DFT results

We ran HSE on sinoite (Si2N2O) (strained +1.2% in shear between [100] and [010]) and found that its mean distance to the nearest neighbour is 1.661 Å, its shortest distance from O to its first shell of neighbours is 1.622 Å and its longest distance from O to its first shell of neighbours is 1.623 Å.
We ran r²SCAN on Na2UO4 (Pbam) (+1.5% shear strain between [010] and [100]) and found that its mean distance to the nearest neighbour is 2.117 Å, its shortest distance from U to its first shell of neighbours is 1.915 Å and its longest distance from U to its first shell of neighbours is 1.921 Å.
When ZrS3 (P2_1/m) (uniaxial ε_[001] = -2.25%, ε⊥ = 0) is calculated with HSE06+D3, the mean distance to the nearest neighbour is 2.319 Å, the shortest distance from Zr to its first shell of neighbours is 2.590 Å and the longest distance from Zr to its first shell of neighbours is 2.711 Å.
When PtCoGeSi (P4mm) (on the lattice of PtTiGeSi) is calculated with r²SCAN, the mean distance to the nearest neighbour is 2.490 Å and the mean distance from the Co site to its 10 nearest neighbours is 2.748 Å.
When Hf2Ni3CuGa2 (P3m1) (+1.5% uniaxial strain along [0001], other dimensions held) is calculated with r²SCAN, the mean distance to the nearest neighbour is 2.497 Å, the shortest distance from Ni to its first shell of neighbours is 2.408 Å and the longest distance from Ni to its first shell of neighbours is 2.755 Å.
We ran r²SCAN on Mn2O3 (R-3) ((0001) in-plane biaxial strain of -3%, no out-of-plane cell relaxation) and found that its mean distance to the nearest neighbour is 1.918 Å, its shortest distance from Mn to its first shell of neighbours is 1.875 Å and its longest distance from Mn to its first shell of neighbours is 2.661 Å.
When a sheet of GeSc2Se4 is calculated with r²SCAN+rVV10, the mean distance to the nearest neighbour is 2.626 Å, the height between the outermost atoms is 10.58 Å, the lattice constant a is 3.809 Å and the mean distance from the Sc site to its 6 nearest neighbours is 2.714 Å.
When GeSi2 (P-3m1) (+2.4% biaxial strain in the (0001) plane, other dimensions held) is calculated with HSE, the mean distance to the nearest neighbour is 2.402 Å, the shortest distance from Ge to its first shell of neighbours is 2.430 Å and the longest distance from Ge to its first shell of neighbours is 2.483 Å.
When InPd5 (C2/m) (constrained to the Pd5Ag lattice) is calculated with r²SCAN, the mean distance to the nearest neighbour is 2.770 Å and the mean distance from the In site to its 12 nearest neighbours is 2.787 Å.
We ran r²SCAN on ZnMo (I4/mmm) ((100) in-plane biaxial strain of +2%, no out-of-plane cell relaxation) and found that its mean distance to the nearest neighbour is 2.670 Å, its shortest distance from Zn to its first shell of neighbours is 2.679 Å and its longest distance from Zn to its first shell of neighbours is 3.189 Å.
We ran r²SCAN on PbZn2Te4 (I-42m) (constrained to the Zn2GeTe4 lattice) and found that its mean distance to the nearest neighbour is 2.668 Å and its mean distance from the Pb site to its 4 nearest neighbours is 2.887 Å.
When stannite ZnCu2GeSe4 (I-42m) ((110) in-plane biaxial strain of +2.25%, no out-of-plane cell relaxation) is calculated with r²SCAN, the mean distance to the nearest neighbour is 2.440 Å, the shortest distance from Se to its first shell of neighbours is 2.429 Å and the longest distance from Se to its first shell of neighbours is 2.526 Å.
We ran r²SCAN on Sn2Ge5Te7 (R-3m) (uniaxial ε_[0001] = +2%, ε⊥ = 0) and found that its mean distance to the nearest neighbour is 3.042 Å, its shortest distance from Ge to its first shell of neighbours is 3.015 Å and its longest distance from Ge to its first shell of neighbours is 3.025 Å.
When Bi4PbSrO8 (Cm) (constrained to the BaSrBi4O8 lattice) is calculated with r²SCAN+D3(BJ), the mean distance to the nearest neighbour is 2.131 Å and the mean distance from the Pb site to its 7 nearest neighbours is 2.679 Å.
We ran r²SCAN on VNbO5 (Cc) (uniaxial ε_[010] = +3%, ε⊥ = 0) and found that its mean distance to the nearest neighbour is 1.777 Å, its shortest distance from O to its first shell of neighbours is 1.628 Å and its longest distance from O to its first shell of neighbours is 2.174 Å.
When FeO (P6_3/mmc) (120° spin-spiral state) is calculated with GGA-PBEsol, the mean distance to the nearest neighbour is 2.011 Å.
When Al2Zn2Ti2Hf (C2/m) ((001) in-plane biaxial strain of +2.25%, no out-of-plane cell relaxation) is calculated with r²SCAN, the mean distance to the nearest neighbour is 2.681 Å, the shortest distance from Ti to its first shell of neighbours is 2.821 Å and the longest distance from Ti to its first shell of neighbours is 2.986 Å.
We ran HSE06+D3 on MgGeO3 (P2_1/m) (uniaxial ε_[010] = +3%, ε⊥ = 0) and found that its mean distance to the nearest neighbour is 1.794 Å, its shortest distance from Ge to its first shell of neighbours is 1.720 Å and its longest distance from Ge to its first shell of neighbours is 1.792 Å.
When NbRh2Zn (I4/mmm) (+3.6% shear strain between [001] and [110]) is calculated with r²SCAN, the mean distance to the nearest neighbour is 2.654 Å, the shortest distance from Rh to its first shell of neighbours is 2.654 Å and the longest distance from Rh to its first shell of neighbours is 2.891 Å.
When Ga2CaSb (P4/mmm) is calculated with r²SCAN (remark: doubtful: the k-mesh, or the interpolation on it, may be too coarse), the mean distance to the nearest neighbour is 3.175 Å, the lattice constant a is 4.491 Å and the lattice constant c is 4.553 Å.
When C7H8O2Te (P-1) (+1.5% uniaxial strain along [010], other dimensions held) is calculated with HSE06+D3, the mean distance to the nearest neighbour is 1.201 Å, the shortest distance from O to its first shell of neighbours is 1.236 Å and the longest distance from O to its first shell of neighbours is 1.423 Å.
When Al2In2STe3 (P3m1) (constrained to the In2Ga2STe3 lattice) is calculated with r²SCAN+D3(BJ), the mean distance to the nearest neighbour is 2.645 Å and the mean distance from the Al site to its 4 nearest neighbours is 2.640 Å.
We ran r²SCAN on GaRu8 (I4/mmm) (constrained to the Co8Ga lattice) and found that its mean distance to the nearest neighbour is 2.477 Å and its mean distance from the Ru site to its 12 nearest neighbours is 2.503 Å.
When B8 MgTe (uniaxial ε_[1-100] = +1%, ε⊥ = 0) is calculated with HSE, the mean distance to the nearest neighbour is 2.969 Å, the shortest distance from Mg to its first shell of neighbours is 2.969 Å and the longest distance from Mg to its first shell of neighbours is 2.983 Å.
We ran r²SCAN on Bi2AgAu2Ni3 (Amm2) (constrained to the Ni3Au2AgSn2 lattice) and found that its mean distance to the nearest neighbour is 2.712 Å and its mean distance from the Bi site to its 12 nearest neighbours is 2.849 Å.
When B2 RuGa (Pm-3m) (+1.5% biaxial strain in the (001) plane, other dimensions held) is calculated with r²SCAN, the mean distance to the nearest neighbour is 2.624 Å, the shortest distance from Ga to its first shell of neighbours is 2.624 Å and the longest distance from Ga to its first shell of neighbours is 2.624 Å.
We ran r²SCAN+rVV10 on PdNiPt2Se8 (P-1) (constrained to the Pt2NiPdS8 lattice) and found that its mean distance to the nearest neighbour is 2.399 Å and its mean distance from the Se site to its 3 nearest neighbours is 2.439 Å.
We ran GGA-PBEsol on TlU2Se6 (Immm) ((001) in-plane biaxial strain of +3.6%, no out-of-plane cell relaxation) and found that its mean distance to the nearest neighbour is 2.900 Å, its shortest distance from U to its first shell of neighbours is 2.851 Å and its longest distance from U to its first shell of neighbours is 2.996 Å.
When CoRuV6 (Pm-3) (uniaxial ε_[001] = +1%, ε⊥ = 0) is calculated with r²SCAN, the mean distance to the nearest neighbour is 2.400 Å, the shortest distance from Co to its first shell of neighbours is 2.616 Å and the longest distance from Co to its first shell of neighbours is 2.637 Å.
We ran GGA-PBEsol on MnCoNi6 (Pmm2) (+1.5% uniaxial strain along [001], other dimensions held) and found that its mean distance to the nearest neighbour is 2.440 Å, its shortest distance from Co to its first shell of neighbours is 2.451 Å and its longest distance from Co to its first shell of neighbours is 2.492 Å.
When Pb3Ge5Se2Te6 (Cm) (uniaxial ε_[100] = +1%, ε⊥ = 0) is calculated with r²SCAN, the mean distance to the nearest neighbour is 2.808 Å, the shortest distance from Ge to its first shell of neighbours is 2.555 Å and the longest distance from Ge to its first shell of neighbours is 3.533 Å.
We ran HSE on MnCs2Br4 (I4/mmm) (constrained to the Cs2MnCl4 lattice) and found that its mean distance to the nearest neighbour is 2.840 Å and its mean distance from the Br site to its first shell of neighbours is 2.618 Å.